compound	symmetry	case	theory	result
CuY3O	Cmcm	(100)-oriented surface, film thickness 3.6 Å	hybrid DFT (HSE06)	workfunction 2.86 eV
Sn3As2S6	P-3	(10-11)-oriented surface, film thickness 4.4 Å	DFT (PBEsol)	surface energy per unit area 0.21 J m-2
Al2BAs3	Imm2	(010)-oriented surface, film thickness 22.8 Å	DFT-LDA	EA 4.13 eV
HfSSe	C2/m	sheet, 5 layers	mTASK	ionization potential (IP) 6.23 eV
In2Ni9Sc	R-3m	-	DFT (r2SCAN)	density of states within about 0.4 eV of the Fermi energy 0.925 states/eV per atom; spin polarisation of the electronic states near the Fermi level -39.62 %; maximum local spin moment 0.473 μ_B
NbMo2SSe5	Cm	-	SCAN+rVV10	density of states within about 0.4 eV of the Fermi energy 0.338 states/eV per atom
ScZrRuCo	F-43m	Ni substituting for Co, 1 in 8	PET-OMat-S (machine-learned potential)	ΔE_sub -0.12 eV
PtIr3Eu2	R-3m	-	DFT (PBEsol)	density of states within about 0.4 eV of the Fermi energy 2.497 states/eV per atom; spin polarisation of the electronic states near the Fermi level 77.77 %; maximum local spin moment 6.420 μ_B; mixing enthalpy with respect to Fd-3m EuPt2 and Fd-3m EuIr2 4.984 meV/atom
SbAt3	R-3	-	HSE03	electron effective mass 0.34 m0
Cu3Ba2Se2O2	I4/mmm	(100)-oriented surface, film thickness 4.0 Å	DFT (PBEsol)	workfunction 4.61 eV
IrCs2Cl4Br2	I4/mmm	(100)-oriented surface, film thickness 11.1 Å	HSE12	magnetic moment 0.11 Bohr magnetons per atom
Ni6Sc2B	Fm-3m	-	DFT (r2SCAN)	lattice parameter along the a axis 7.510 Å; crystal density 7.101 g/cm³; average nearest-neighbor distance 2.117 Å; minimum interatomic distance 1.963 Å